First-principles data

PBEsol gives UFe4Al8 (space group #139) a net magnetic moment μ of 0.5 μ_B/atom.

PBEsol predicts that BaCrS2 (space group #129) (+3% (001) biaxial strain, out-of-plane dimension fixed) has a net magnetic moment μ of 1.0 μ_B/atom.

HSE06 predicts that LiYbTe2 (space group #166) has a lattice parameter along the a axis of 4.266 Å, a lattice constant c of 21.03 Å, a ρ_calc of 6.541 g/cm³ and a mean nearest-neighbour distance of 3.022 Å.

PET-OMat-S (machine-learned potential) gives MgRhSi2 (space group #11) a bulk modulus B_0 of 110 GPa.

mBEEF predicts that ZnHg2SSe2 (space group #36) has an average volume per atom of 26 Å^3/atom.

PBEsol predicts that Ta2Fe3Co (space group #166) (collinear up-up-down state) (remark: doubtful) has a degree of spin polarisation around E_F of 4.96 %.

PET-OMat-S (machine-learned potential) predicts that MnFe3 (space group Pmma) (+1.5% uniaxial strain along [100]) has a strain energy per atom of 1.668 meV per atom and an axial stress under uniaxial loading (tensile positive) of 3.187 GPa.

LDA gives MoSn3Se8 (space group #156) (remark: doubtful: it includes the strain energy of another functional's geometry) a formation enthalpy of -0.3 eV atom⁻¹.

PBEsol+DMFT predicts that Nb5Te2 (space group I4/mmm) (-2% biaxial strain in the (001) plane) has a maximum dynamically screened moment of a d shell in the paramagnetic state of 0.114 μB, a maximum instantaneous local moment of a d shell of 1.748 μB and a m*/m_band of 1.103.

r2SCAN predicts that Hg5ZnS2Te4 (space group #156) (+1% axial strain in the [1-100] direction) has a strain energy per atom of 0.314 meV per atom and an axial stress under uniaxial loading (tensile positive) of 0.371 GPa.

PBEsol gives BaFePtP2 (space group #22) (-1.5% axial strain in the [110] direction) a d_max from Ba to its first coordination shell of 4.334 Å and an average transverse strain of 0.433 %.

rSCAN predicts that hexagonal cadmium monosulfide (uniaxially strained by +1% along [1-100], zero transverse strain) has a direction-averaged hole mass m_h (harmonic mean) of 0.411 m_0. Experimentally, unstrained CdS (P63mc) has a hole mass of 0.8 m_e (300 K).

LDA predicts that SnCd3Se4 (space group #139) has a density of states within about 0.2 eV of the Fermi energy of 0.168 states/eV per atom.

r2SCAN predicts that gadolinium copper oxide (Gd2CuO4) (space group #139) (under 8 GPa) has a net magnetic moment μ of 2.0 μ_B/atom.

HISS gives FePdPtAu5 (space group #25) (remark: not the ground state) a calculated electronic band gap of 0.0 eV.

DD-RSH-CAM gives C2Cl16Si6 (space group P-1) (at 3 GPa) a calculated electronic band gap of 7.4 eV.

LDA gives Nb2Se (space group #129) (biaxial ε_∥ = -1%, (001) plane) a density of states within about 0.2 eV of the Fermi energy of 0.711 states/eV per atom.

PBEsol gives CuAgPO3 (space group #7) an average volume per atom of 15 Å^3/atom.

r2SCAN predicts that NbVO5 (space group #9) (+2% axial strain in the [010] direction) has an average volume per atom of 11 Å^3/atom.

optPBE-vdW gives CaZnSi (space group P63/mmc) an average volume per atom of 21 Å^3/atom.

r2SCAN predicts that WRh2Al3 (space group P4/mmm) has a formation enthalpy of -0.7 eV atom⁻¹.

PBEsol gives Pb3Te2Br2 (space group #12) (biaxial ε_∥ = -0.75%, (001) plane) a median of the energy distribution of optical transitions of 2.846 eV, a strain energy per atom of 0.760 meV per atom and an average in-plane stress (σ_xx + σ_yy)/2 (tensile > 0) of -0.400 GPa.

PET-OMat-S (machine-learned potential) predicts that Ba2CaSb2 (space group #164) (cell parameters taken from Ba2SrSb2) has a C11 of 31.03 GPa, a C12 of 23.07 GPa, a C13 of 12.92 GPa, a C33 of 36.47 GPa and a C44 of 14.02 GPa.

HSE06 predicts that MgTiCdGa (space group #47) (biaxial ε_∥ = -0.5%, (010) plane) has a calculated electronic band gap of 0.0 eV.